compound; symmetry; theory; remark; E_f [eV per atom]
PtPdNi2Si2; P3m1; HSE; doubtful: it includes the strain energy of another functional's geometry; -0.56
BeCdGeS2O2; C2, #5; MS0; -; -1.30